Calculated properties

- Ta2C in P-3m1, Pt migration by the vacancy mechanism, on Ta's site, paired with a vacancy of Ta, rich limits set by the pure elements or spontaneous vacancies, ignoring other compounds: r²SCAN (remark: this method missed its lab check; diffusion in real samples may be far faster) activation energy of diffusion with equilibrium vacancies (Ta-rich) 7.53 eV, activation energy of diffusion with equilibrium vacancies (C-rich) 6.44 eV
- Mo<sub>2</sub>C (dimolybdenum carbide) in Pbcn, Rh diffusion via vacancies, on Mo's site, paired with a vacancy of Mo, axes a < c < b, rich limits set by the pure elements or spontaneous vacancies, ignoring other compounds: r²SCAN (remark: this method missed its lab check; diffusion in real samples may be far faster) activation energy of diffusion with equilibrium vacancies (Mo-rich) 4.85 eV, activation energy of diffusion with equilibrium vacancies (C-rich) 4.60 eV
- Ag (silver) in Fm-3m, Fe diffusion via vacancies, on Ag's site, paired with a vacancy of Ag: PBEsol on r2SCAN geometries (remark: the same calculation in r2SCAN missed its lab check on differences between solutes) activation energy of diffusion with equilibrium vacancies 1.87 eV, activation energy of diffusion at a fixed vacancy concentration 0.88 eV
- OsAl in Pm-3m, Ru diffusion via vacancies, on Os's site, paired with a vacancy of Os, rich limits set by the pure elements or spontaneous vacancies, ignoring other compounds: RPBE on r2SCAN geometries (remark: the same calculation in r2SCAN missed its lab check; an upper bound; diffusion in real samples may be far faster) activation energy of diffusion with equilibrium vacancies (Os-rich) 3.94 eV, activation energy of diffusion with equilibrium vacancies (Al-rich) 3.22 eV
- TaSi<sub>2</sub> (tantalum disilicide) in P6<sub>2</sub>22, Rh diffusion via vacancies, on Si's site, paired with a vacancy of Si, rich limits set by the pure elements or spontaneous vacancies, ignoring other compounds: r²SCAN (remark: this method missed its lab check; diffusion in real samples may be far faster) activation energy of diffusion with equilibrium vacancies (Ta-rich) 1.99 eV, activation energy of diffusion with equilibrium vacancies (Si-rich) 2.68 eV
- Ru<sub>2</sub>Al<sub>3</sub> in I4/mmm, Sn diffusion via vacancies, on Al's site, paired with a vacancy of Al, rich limits set by the pure elements or spontaneous vacancies, ignoring other compounds: PBEsol on r2SCAN geometries (remark: the same calculation in r2SCAN missed its lab check; an upper bound; diffusion in real samples may be far faster) activation energy of diffusion with equilibrium vacancies (Ru-rich) 3.12 eV, activation energy of diffusion with equilibrium vacancies (Al-rich) 4.24 eV
- HfC (hafnium carbide) in Fm-3m, Si diffusion via vacancies, on C's site, paired with a vacancy of C, rich limits set by the pure elements or spontaneous vacancies, ignoring other compounds: RPBE on r2SCAN geometries (remark: the same calculation in r2SCAN missed its lab check; diffusion in real samples may be far faster) activation energy of diffusion with equilibrium vacancies (Hf-rich) 2.68 eV, activation energy of diffusion with equilibrium vacancies (C-rich) 3.80 eV
- Cu (copper) in Fm-3m, Sc diffusion via vacancies, on Cu's site, paired with a vacancy of Cu: optB86b-vdW on r2SCAN geometries (remark: the same calculation in r2SCAN missed its lab check on differences between solutes) activation energy of diffusion with equilibrium vacancies 1.56 eV, activation energy of diffusion at a fixed vacancy concentration 0.42 eV
- Zr (zirconium) in P6<sub>3</sub>/mmc, Nb diffusion via vacancies, on Zr's site, paired with a vacancy of Zr: optB86b-vdW on r2SCAN geometries (remark: the same calculation in r2SCAN missed its lab check on differences between solutes) activation energy of diffusion with equilibrium vacancies 2.71 eV, activation energy of diffusion at a fixed vacancy concentration 0.54 eV
- MoC (molybdenum monocarbide) in P-6m2, Os diffusion via vacancies, on Mo's site, paired with a vacancy of Mo, rich limits set by the pure elements or spontaneous vacancies, ignoring other compounds: RPBE on r2SCAN geometries (remark: the same calculation in r2SCAN missed its lab check; diffusion in real samples may be far faster) activation energy of diffusion with equilibrium vacancies (Mo-rich) 8.59 eV, activation energy of diffusion with equilibrium vacancies (C-rich) 8.23 eV
- ZrB2 in P6/mmm, Mn migration by the vacancy mechanism, on Zr's site, paired with a vacancy of Zr, rich limits set by the pure elements or spontaneous vacancies, ignoring other compounds: r²SCAN (remark: this method missed its lab check; may not be converged with the cell's size; diffusion in real samples may be far faster) activation energy of diffusion with equilibrium vacancies (Zr-rich) 10.30 eV, activation energy of diffusion with equilibrium vacancies (B-rich) 7.10 eV
- Ta<sub>2</sub>AlC in P6<sub>3</sub>/mmc, Zr diffusion via vacancies, starting from Zr on Al's site and a vacancy of Al, whose lowest pair has Zr moved to Ta's site: r²SCAN (remark: this method missed its lab check; diffusion in real samples may be far faster) activation energy of diffusion with equilibrium vacancies (against bulk Al) 4.12 eV
- Au (gold) in Fm-3m, Al diffusion via vacancies, on Au's site, paired with a vacancy of Au: r²SCAN (remark: this method missed its lab check on differences between solutes) activation energy of diffusion with equilibrium vacancies 0.70 eV, activation energy of diffusion at a fixed vacancy concentration 0.27 eV
- ZrN in Fm-3m, Ge migration by the vacancy mechanism, on N's site, paired with a vacancy of N, rich limits set by the pure elements or spontaneous vacancies, ignoring other compounds: PBEsol on r2SCAN geometries (remark: the same calculation in r2SCAN missed its lab check; diffusion in real samples may be far faster) activation energy of diffusion with equilibrium vacancies (Zr-rich) 3.32 eV, activation energy of diffusion with equilibrium vacancies (N-rich) 6.29 eV
- CoSi2 in Fm-3m, Bi migration by the vacancy mechanism, on Si's site, paired with a vacancy of Si, rich limits set by the pure elements or spontaneous vacancies, ignoring other compounds: RPBE on r2SCAN geometries (remark: the same calculation in r2SCAN missed its lab check; diffusion in real samples may be far faster) activation energy of diffusion with equilibrium vacancies (Co-rich) 1.77 eV, activation energy of diffusion with equilibrium vacancies (Si-rich) 2.39 eV
- RhAl (rhodium aluminide) in Pm-3m, Ge diffusion via vacancies, on Al's site, paired with a vacancy of Al, rich limits set by the pure elements or spontaneous vacancies, ignoring other compounds: r²SCAN (remark: this method missed its lab check; an upper bound; diffusion in real samples may be far faster) activation energy of diffusion with equilibrium vacancies (Rh-rich) 1.90 eV, activation energy of diffusion with equilibrium vacancies (Al-rich) 3.69 eV
- Nb4N3 in I4/mmm, Zr migration by the vacancy mechanism, on Nb's site, paired with a vacancy of Nb, rich limits set by the pure elements or spontaneous vacancies, ignoring other compounds: PBEsol on r2SCAN geometries (remark: the same calculation in r2SCAN missed its lab check; diffusion in real samples may be far faster) activation energy of diffusion with equilibrium vacancies (Nb-rich) 6.03 eV, activation energy of diffusion with equilibrium vacancies (N-rich) 3.99 eV
- V<sub>2</sub>AlC (vanadium aluminum carbide) in P6<sub>3</sub>/mmc, Li diffusion via vacancies, on Al's site, paired with a vacancy of Al: RPBE on r2SCAN geometries (remark: the same calculation in r2SCAN missed its lab check; diffusion in real samples may be far faster) activation energy of diffusion with equilibrium vacancies (against bulk Al) 3.56 eV
- IrO<sub>2</sub> (iridium oxide) in P4<sub>2</sub>/mnm, In diffusion via vacancies, on Ir's site, paired with a vacancy of Ir, rich limits set by the pure elements or spontaneous vacancies, ignoring other compounds: PBEsol on r2SCAN geometries (remark: the same calculation in r2SCAN missed its lab check; diffusion in real samples may be far faster) activation energy of diffusion with equilibrium vacancies (Ir-rich) 7.58 eV, activation energy of diffusion with equilibrium vacancies (O-rich) 4.93 eV
- NbAl<sub>3</sub> (niobium trialuminide) in I4/mmm, Au diffusion via vacancies, on Al's site, paired with a vacancy of Al, rich limits set by the pure elements or spontaneous vacancies, ignoring other compounds: RPBE on r2SCAN geometries (remark: the same calculation in r2SCAN missed its lab check; diffusion in real samples may be far faster) activation energy of diffusion with equilibrium vacancies (Nb-rich) 3.12 eV, activation energy of diffusion with equilibrium vacancies (Al-rich) 3.68 eV
- ScAl in Pm-3m, vanadium diffusion via vacancies, on Sc's site, paired with a vacancy of Sc, rich limits set by the pure elements or spontaneous vacancies, ignoring other compounds: r²SCAN (remark: this method missed its lab check; the whole cell distorts, so it may depend on the cell's size; an upper bound; diffusion in real samples may be far faster) activation energy of diffusion with equilibrium vacancies (Sc-rich) 2.63 eV, activation energy of diffusion with equilibrium vacancies (Al-rich) 1.64 eV
- NbSi<sub>2</sub> (niobium disilicide) in P6<sub>2</sub>22, Ta diffusion via vacancies, on Nb's site, paired with a vacancy of Nb, rich limits set by the pure elements or spontaneous vacancies, ignoring other compounds: optB86b-vdW on r2SCAN geometries (remark: the same calculation in r2SCAN missed its lab check; an upper bound; diffusion in real samples may be far faster) activation energy of diffusion with equilibrium vacancies (Nb-rich) 8.49 eV, activation energy of diffusion with equilibrium vacancies (Si-rich) 6.89 eV
- Nb<sub>2</sub>N (diniobium nitride) in P-31m, Ir diffusion via vacancies, on Nb's site, paired with a vacancy of Nb, rich limits set by the pure elements or spontaneous vacancies, ignoring other compounds: PBEsol on r2SCAN geometries (remark: the same calculation in r2SCAN missed its lab check; diffusion in real samples may be far faster) activation energy of diffusion with equilibrium vacancies (Nb-rich) 5.62 eV, activation energy of diffusion with equilibrium vacancies (N-rich) 4.01 eV
- Ni3Si in Pm-3m, Re migration by the vacancy mechanism, on Ni's site, paired with a vacancy of Ni, rich limits set by the pure elements or spontaneous vacancies, ignoring other compounds: RPBE on r2SCAN geometries (remark: the same calculation in r2SCAN missed its lab check; diffusion in real samples may be far faster) activation energy of diffusion with equilibrium vacancies (Ni-rich) 2.31 eV, activation energy of diffusion with equilibrium vacancies (Si-rich) 1.74 eV